DFT results

the gas-phase reaction PEt3 + H2O → PEt2(OH) + C2H6; r2SCAN-D4//PBE0-D3(BJ) (remark: not checked against measurements; the barrier from the reactants' complex may be much higher); apparent enthalpy barrier of the single step at 298 K, relative to infinitely separated reactants 278.8 kJ/mol
gas-phase reaction HfCl3(OEt) → HfCl2(OEt) + Cl; PBE0-D3(BJ); length of the Hf-Cl bond to the dissociating ligand before dissociation 2.327 Å; total Wiberg-Mayer bond index to the leaving ligand 1.00; relaxed force constant of the cleaved bond, before cleavage 243 N/m; Bader fragment charge of the leaving ligand before dissociation -0.64 e; D_e (frozen fragment geometries) 537 kJ/mol
cubic Nb (Im-3m), migration of a substitutional Pd impurity atom into a neighboring V_Nb, d = 2.86 Å, Δ(x, y, z) = (0.5, 0.5, 0.5) in fractional coordinates; PBEsol + a wind-force scattering model (remark: the same calculation in r2SCAN missed its lab check; its sign is often wrong in transition metals); electromigration wind-force coefficient K, Z*_wind × ρ, with j parallel to the jump vector (negative = force in the direction of electron flow) 39 μΩ-cm
a-Si3N4 slab terminated by NH2 (4.3 nm⁻²) and NH (4.3 nm⁻²), reaction N-H* + Hf(NMe2)4 → N-Hf(NMe2)3* + HNMe2 (Hf(NMe2)4 = tetrakis(dimethylamido)hafnium) at a full inhibitor layer of HCOOH (bound by HCOOH + NH2* → CHO2* + NH3; 4.3 per nm²), less one molecule per cell,, 1.16 nm² supercell; optB88-vdW//r2SCAN+rVV10 (remark: not checked against measurements; an unconfirmed saddle; its edge-sharing tetrahedra may be unusually reactive; one patch of a glass that a learned potential made; the slab has a lower form); E_TS relative to the separated reactants -0.53 eV; activation energy E_a referenced to the adsorbed state 0.74 eV; ΔE‡ shift of the TS level by the inhibitor (inhibited − uninhibited, best site on each) 0.41 eV
elementary step CH3CH(CH2)NC(CH3)NCH(CH3)CH3* + O* → CH3CH(CH)NC(CH3)NCH(CH3)CH3* + OH* on Co(0001); harmonic transition-state theory on RPBE//rev-vdW-DF2; log10 of the forward rate coefficient in s⁻¹ per surface site at 200 °C, for unit coverages of the reactants 1.4; log10 of the forward rate coefficient in s⁻¹ per surface site at 300 °C, for unit coverages of the reactants 3.5; log10 of the forward rate coefficient in s⁻¹ per surface site at 400 °C, for unit coverages of the reactants 5.0; log₁₀(k_−1/s⁻¹), reverse step, per site with θ = 1 for each reacting adsorbate, T = 300 °C 3.2
bare RuAl(110), surface Ru atom (bonded to 6 Al and 4 Ru, and to Cl of the adsorbate; 0.1 Å above the adsorbate-free surface's top heavy atom; one of 2 alike) beside reacted SiH2Cl2 (split into ClSi (on Ru), 2 × H (on Ru) and Cl (on Al and Ru)), coverage 1.00 per nm²; r2SCAN on r2SCAN+rVV10 geometries (remark: other products may be lower); initial-state Bader charge of Ru (no core hole) -1.55 e; Bader charge on core-ionised Ru, counting the hole's positive charge -1.41 e
GaAs, Ti in an interstitial position; DD-RSH-CAM (remark: a lower state may be missing; this method missed its lab check on levels); ZPL energy for electron capture by the +2 charge state 0.87 eV; lattice relaxation energy for electron capture by the +2 charge state 0.11 eV; average phonon energy ⟨ħω⟩ for electron trapping at a defect of charge +2 26 meV; lower limit of the Huang-Rhys parameter for electron capture at q = +2 4.2; classical barrier for nonradiative electron capture in the +2 charge state 1.32 eV; luminescence peak if a centre of charge +2 captures an electron radiatively 0.76 eV
gaseous MoO2Cl2(py)⁺, doublet, rearranged, cation of: dichlorodioxo(pyridine)molybdenum; ωB97X-D3(BJ); ZPE 2.791 eV
am-InGaZnO4, O atom (neighbours Ga at 1.85 Å (which has 4 O), Zn at 1.89 Å (3 O), Zn at 1.98 Å (4 O); 3.93 Å from the defect) at an O vacancy (charge +2; the missing O was bonded to 2 Ga and 1 Zn; nearest metals Zn at 1.8 Å, Ga at 2.2 Å, Ga at 2.3 Å, Zn at 2.9 Å and Zn at 3.4 Å); r2SCAN with a full core hole (remark: such values missed their lab check; a learned potential made the glass); O K-edge XAS onset shift vs. the same atom in the defect-free structure 0.48 eV; defect-induced shift of the same atom's O K-edge absorption centroid 0.26 eV
C at the Mo(001)/TiN(001) coincidence interface, area per solute 0.79 nm², supercell with 8:9 surface cells, rotation angle 45°, in-plane strains in TiN of -0.7% and -0.7%; RPBE (remark: the same calculation in r2SCAN missed its lab check; an idealized interface, with no sites tried inside the TiN); Rice-Wang strengthening energy per solute atom (positive = strengthening, negative = embrittling), solute remaining on the Mo surface -0.47 eV
P21/c ZrO2 with 3.12% of the cations replaced by Sn, fully relaxed Zr31SnO64 supercell, one special quasi-random structure; DFT (LDA) (remark: not checked against measurements); direction-averaged optical permittivity 5.29
monoclinic Ga2O3, vacancy–H defect pair (V_Ga–H_i), -1 charge state, 4-fold coordinated Ga site, Cs symmetry; PBEsol at r2SCAN's lattice; bond length r(H–O) in the defect centre 0.991 Å; H···O distance from the defect H atom to the nearest acceptor it points toward 2.115 Å
aqueous cleavage of the Si-N bond of SiCl(OH)2-NHSiH3 (a cluster model of nitride with leftover Cl) by F⁻, 3 additional explicit water molecules, 1 M etchant, associative mechanism; ωB97M-V/SMD//B3LYP-D4 (remark: this method missed its lab check; a lower path may exist; ωB97M-V's Si-N barriers are far below those from measured etch rates); ΔG‡ component at 25 °C from the electronic energy in vacuum 178.5 kJ/mol; solvation part of ΔG_act (continuum model, T = 25 °C) -73.5 kJ/mol; ZPE contribution to ΔG‡ at 25 °C -14.2 kJ/mol; thermal enthalpy term in the activation free energy at 25 °C -0.3 kJ/mol; entropic barrier −TΔS‡ at 25 °C -2.5 kJ/mol
a-TiO2 with a surface OH coverage of 4.1 per nm², (1-ethyl-1,4-cyclohexadiene)(ethylbenzene)ruthenium adsorbed, cell footprint 1.46 nm², gas pressure set to 10 Pa; transition-state theory on r2SCAN+rVV10 (remark: not checked against measurements; crowded by its periodic images; one patch of a glass that a learned potential made); base-10 logarithm of the equilibrium fractional coverage of the intact adsorbate at 250 °C, without reactions -1.7
Zn-Ti co-doped wurtzite GaN with 4.17% Zn and 4.17% Ti on the cation sites, fully relaxed Ga44Zn2Ti2N48 supercell, one special quasi-random structure; hybrid DFT (HSE06) (remark: not checked against measurements); a-axis length 3.193 Å; unit-cell dimension along the c axis 5.180 Å
the gas-phase reaction RuO4 + Si(NH2)(OSiH3)3 → RuO3(OSi(OSiH3)3)(NH2), second reactant: a molecular model of an amino group on oxide; surface modeled: silicon oxynitride; PW6B95-D3(BJ) on a saddle from the learned potential OrbMol-v2 (remark: not checked against measurements; DFT didn't confirm this saddle); transition-state energy without ZPE or thermal corrections vs. the free reactants (singlet route, step 1 of 2) 9.8 kJ/mol
Ga-doped layered hexagonal AlN (33.3% of cation sites, layers held flat), fully relaxed Al32Ga16N48 supercell, one special quasi-random structure; HSE06 on r2SCAN+rVV10 geometries (remark: this method missed its lab check); calculated VBM–CBM gap (counting any defect levels) 3.9 eV
non-crystalline In–Ga–Zn oxide with [In]:[Ga]:[Zn] = 5:1:3, Zn atom (bonded to 4 O at 1.94 to 2.03 Å), no defects, quench #3; HSE06 on r2SCAN geometries (remark: such values missed their lab check; a learned potential made the glass); zinc-67 quadrupolar coupling C_Q 21.4 MHz
asymmetric 40.5° grain boundary (5 -14 3)/(-5 -13 6) (Σ23) in bcc Mo; r2SCAN + Landauer transport (remark: this method missed its lab check); ASR (area-specific resistance) 0.926 fΩ m²; average electron reflection coefficient, incident from the (5 -14 3) grain 53.4 %; average electron reflection coefficient, incident from the (-5 -13 6) grain 52.7 %; area-normalised Landauer conductance, G/A 0.5724 ×10¹⁵ S/m²
Be-doped Al0.67Sc0.33N in the planar-constrained layered hexagonal phase (18.8% cation substitution, compensating vacancies at 6.25% of N sites), fully relaxed Al23Sc16Be9N45 supercell, one special quasi-random structure; HSE06 on r2SCAN+rVV10 geometries (remark: this method missed its lab check); calculated VBM–CBM gap (counting any defect levels) 2.6 eV
the reaction CH2C* → CHC* + H* on Si-terminated NbSi2(10-12); optB88-vdW//rev-vdW-DF2 (remark: not checked against measurements); ΔE_rxn (species adsorbed separately) -0.16 eV
non-crystalline In–Ga–Zn oxide with [In]:[Ga]:[Zn] = 1:1:2, Zn atom (neighbours O at 1.90, 1.99, 2.02 and 2.31 Å; nearest metal Zn at 2.87 Å; 2.35 Å from the defect) at interstitial H (charge 0; as H on metal; nearest metals Zn at 1.7 Å, In at 2.2 Å, Zn at 2.4 Å, Zn at 2.6 Å and Zn at 3.2 Å); LAK on r2SCAN geometries (remark: a learned potential made the glass; the structure isn't a minimum in HSE06; the isotropic part lacks core polarization; this form is never the stable one in HSE06); Fermi contact term a_iso for ⁶⁷Zn -7.4 MHz; smallest-magnitude ⁶⁷Zn A-tensor principal component -6.2 MHz; principal ⁶⁷Zn hyperfine coupling constant of intermediate magnitude -7.5 MHz; largest-magnitude principal component of the zinc-67 hyperfine interaction -8.6 MHz
decomposition of chemisorbed or physisorbed AlClI3 to surface-bound AlClI2 and I on Al/Ni-terminated NiAl(110); harmonic transition-state theory on rev-vdW-DF2 (remark: this method missed its lab check on barriers; a pose with a barely broken bond is lower; the saddle has no imaginary mode on a rigid slab); log₁₀(k_−1/s⁻¹), reverse step, per site with θ = 1 for each reacting adsorbate, T = 300 °C 11.6
amorphous H12Si108 (a-Si:H, 10 at.% H), one NH3 molecule, single-cell bottleneck, center-to-nearest-atom distance 1.72 Å in the pristine glass, closest gas–glass approach 1.70 Å between H and H; PBE0-D3(BJ) on r2SCAN+rVV10 geometries (remark: not checked against measurements; a learned potential made the glass; for the intact gas, which may also react with the glass; what the saddle joins is unconfirmed; a lower path may be missing; the top is approximate, as no saddle converged); overall permeation barrier along the optimal minimum-energy path (MEP) through the glass, referenced to the isolated gas species 1.33 eV; activation energy for diffusion, from the most stable site to the top of the easiest path through the glass 1.58 eV